Calculated properties

Cu at the [1̄11] Σ13 (431) symmetric tilt grain boundary in bcc Mo, substituting for Mo 1.7 Å from the boundary plane, one solute atom per 1.01 nm² by r²SCAN (remark: this method missed its lab check) => segregation energy from a substitutional site in bulk Mo (negative if bound) -0.39 eV